We ran r²SCAN+rVV10 on Bi_n (n = 5) on O-precovered Ru(0001) (¼ ML O in hcp hollows, 2×2 periodicity) (lowest-energy 2D structure, lying flat) (remark: the slab's magnetism may be an artefact) and found that its shortest Bi-Bi distance within the cluster is 3.04 Å, its shortest distance to a surface Ru atom is 2.64 Å, its net Bader charge on the cluster is 1.48 e, its net Hirshfeld spin moment on the cluster is 0.0 μB and its adhesion energy against the free cluster frozen in this shape (positive if bound) is 11.60 eV.